[r2SCAN] SrAgZn [#62]: energy of formation = -0.26 eV per atom
[r²SCAN+rVV10] LaYAg2Bi4 [P4mm]: states at the Fermi level = 0.40 per eV per atom
[r2SCAN] RhIr₂ [#71]: interband ε2 (3 eV) = 17, interband ε2 (5 eV) = 4.5
[r2SCAN] ScRuIrSi₂ [#119]: volume = 15.6 Å³ per atom